DFT results

Within GGA-PBEsol, S substituting for Ni at the coincidence interface of NiAl(110) with N-terminated wurtzite AlN(000-1) (one solute atom per 0.93 nm², matched at 8:11 surface cells, rotated by 12.4°, AlN strained by 3.7% and -2.7%) (remark: not checked against measurements; an idealized interface, with no sites tried inside the AlN; the solute relaxes over 1 Å off that site) is found to have a lowest segregation energy, referenced to a substitutional site in bulk NiAl (negative values favour segregation) of -3.04 eV.